| formula | space group | case | theory | remark | result |
|---|---|---|---|---|---|
| Si(CH3)(OC(CH3)(CHC(CH3)(O))) adsorbed on Ru(0001) | - | - | rev-vdW-DF2 | - | longest C-C bond length within the adsorbate 1.52 Å |
| Cl on Se's site in free-standing monolayer SnSe (puckered) | - | - | r²SCAN+rVV10 + spin-orbit coupling | the same atoms are lower as another defect; such values missed their lab check | transition level above valence band (-1/-2) 1.56 eV; transition level below conduction band (-1/-2) -0.26 eV; transition level relative to the vacuum level (-1/-2) -3.08 eV; transition level above valence band (+1/-1) 1.01 eV; transition level below conduction band (+1/-1) 0.29 eV; transition level relative to the vacuum level (+1/-1) -3.63 eV |
| gaseous Ni(NMe2) | - | name: (dimethylamido)nickel | ωB97M-V//ωB97X-D3(BJ) | not checked against measurements; the double hybrid and the other functionals disagree | vertical ionization energy 6.77 eV; adiabatic ionization energy 6.70 eV |
| SF₆ on the hydroxylated (0001) face of alpha-phase Al₂O₃ bearing 15.3 bridging OH nm⁻² | - | coverage 0.73 per nm², intact | r²SCAN+rVV10 | - | shortest nonbonded distance from adsorbate F to surface H 2.44 Å; largest change in S-F bond length on adsorption -0.004 Å |
| gas-phase reaction Rh(acac)(COD) + SiH₄ → RhH(SiH₃)(acac)(COD) | - | acac: acetylacetonate, cod: 1,5-cyclooctadiene | PBE0-D3(BJ)//ωB97X-D3(BJ) | the same calculation in ωB97M-V missed its lab check on activation energies | activation enthalpy at 298 K (from separated reactants, singlet path) 25.2 kJ/mol |
| aqueous reaction Si(OH)2(OSiH3)(C(CH3)3) + HF → SiF(OH)2(C(CH3)3) + SiH3(OH) | - | undissociated molecules at 1 mol/L in pure water, no explicit solvent | ωB97M-V/SMD//B3LYP-D4 | checked against only a few measurements; the continuum hydrates HF too weakly | Gibbs energy of reaction at 25 °C -33.7 kJ/mol; electronic energy of reaction -25.7 kJ/mol |
| methylated amorphous SiO₂ with 2.8 Si-CH₃/nm² and 1.4 OH/nm² (model of SiOCH) | - | reaction O-H* + AlMe2(OiPr) → O-AlMe(OiPr)* + CH4 (AlMe2(OiPr) = isopropoxodimethylaluminium), 1.45 nm² cell, gas at 10 Pa | transition-state theory on optB88-vdW//r²SCAN+rVV10 | r2SCAN+rVV10 missed its lab check on sticking probabilities; one patch of a glass that a learned potential made; the slab may have a lower form; with estimated vibrations | log10 of the net rate per site in s⁻¹, ignoring competing reactions (150 °C) 3.8; log10 of the net rate per site in s⁻¹, ignoring competing reactions (250 °C) 2.3; log10 of the net rate per site in s⁻¹, ignoring competing reactions (350 °C) 1.1; log10 of the net rate per site in s⁻¹, ignoring competing reactions (450 °C) 0.4 |
| the gas-phase dissociation n-Si4H10⁻ → SiH3SiHSiH2SiH3⁻ + H | - | parent molecule: tetrasilane | ωB97M-V//ωB97X-D3(BJ) | not checked against measurements | dissociation energy at 0 K 1.42 eV |
| amorphous InGaZnO4 (cooled at 3 K/ps) | - | O atom (bonded to 2 In, 1 Ga and 1 Zn; 3.86 Å from the defect) at interstitial H (charge -1; as a hydroxyl; nearest metals Zn at 2.2 Å, In at 2.6 Å, Ga at 2.6 Å, In at 2.7 Å and In at 2.8 Å) | r2SCAN | such values missed their lab check; a learned potential made the glass; metals trap two of the electrons, and in HSE06 such forms are almost never as stable as charge +1; includes a lasting rearrangement of the glass | quadrupole coupling C_Q of ¹⁷O -2.70 MHz; field-gradient asymmetry η 0.46 |
| 4H-SiC | P63mc | Al on Si's site next to a vacancy of C, 4H polytype, charge 0, spin 1/2, on the hexagonal site of C and the quasi-cubic site of Si, about Cs symmetry, nucleus: Al with 3 C at 1.96 to 1.97 Å, part of the defect, 3.11 Å from the atom with the most spin | PBEsol on HSE06 geometries | the isotropic part lacks core polarization | isotropic ²⁷Al hyperfine coupling a -5.34 MHz; axial ²⁷Al hyperfine coupling b (A∥ = a + 2b) -0.60 MHz |
| e + MgFCl → F + MgCl+ + 2e (dissociative ionization, gas phase) | - | - | r²SCAN-D4//ωB97X-D3(BJ) | not checked against measurements | thermochemical threshold energy at 0 K 13.64 eV |
| amorphous oxide with a metal composition of In:Ga:Zn = 1:1:4 | - | O atom (bonded to 1 In, 1 Ga and 1 Zn at 1.79 to 2.11 Å), defect-free, quenched sample 1 | HSE06 on r²SCAN geometries | such values missed their lab check; a learned potential made the glass | quadrupole coupling C_Q of ¹⁷O -4.88 MHz |